Calculated properties

* SiHMe3 adsorbed on fluorinated α-Al2O3(0001), with 15.3 bridging F per nm², coverage 0.73 per nm², intact: r²SCAN+rVV10 shortest nonbonded distance from adsorbate H to surface Al 3.17 Å